Within r2SCAN ΔSCF, the sulfur-selenium pair (S_Si–Se_Si) in silicon (charge 0, atom: Si with 1 S at 2.30 Å and 3 Si at 2.33 to 2.35 Å, 2.3 Å from the defect) (remark: such values missed their lab check; one k-point can split like atoms by about 0.3 eV; the frozen core may make Si's shifts 10 to 20% too large) is found to have a Si 2p initial-state CLS vs. defect-free bulk of 0.69 eV.

A Si atom (bonded to 1 O at 1.64 Å and 3 Si at 2.33 to 2.35 Å; 2.9 Å from the defect's centre; 2.4 Å into the Si from the interface) at a regular Si-Si bond with added F (charge 0; spin moment 1 μB; 0.5 Å into the Si from the interface) in a stack of atomistic model 3 of SiO2 on the (001) surface of silicon was studied in PBEsol ΔSCF on HSE06 geometries (remark: atoms' shifts narrowly missed their lab check; one small model of the interface; the passivant doesn't stay bonded at the defect; the named bond stays whole, and another breaks; the frozen core made Si's shifts 12% too large in test molecules), where its contribution of initial-state effects to the silicon 2p XPS shift compared with the same atom without the defect equals 0.05 eV and its contribution of final-state screening to the silicon 2p XPS shift compared with the same atom without the defect equals -0.01 eV.